Computed values

When B2Mn6Si (111) [Immm] is calculated with r2SCAN, the surface energy per unit area is 1.97 J m⁻².
We ran r2SCAN on AgCr2F7 (100) [P-1] and found that its surface energy per unit area is 0.66 J m⁻².
We ran r2SCAN on B6N6Zn (001) [Cm] and found that its surface energy per unit area is 0.06 J m⁻².
We ran r2SCAN on Al2MoO6 (110) [P42/mnm] and found that its surface energy per unit area is 0.80 J m⁻².
When the (101) surface of BiGe7O15F [P1] is calculated with r2SCAN (remark: perhaps lowered by a distortion), the surface energy per unit area is 0.68 J m⁻².
We ran r2SCAN on Ba3O4Zn (11-20) [R-3c] and found that its surface energy per unit area is 0.75 J m⁻².
When BeRb2Se4Zn2 (001) [Ibam] is calculated with r2SCAN, the surface energy per unit area is 0.30 J m⁻².
We ran r2SCAN on the (100) surface of Cs3ErAs2 [Pccm] and found that its surface energy per unit area is 0.17 J m⁻².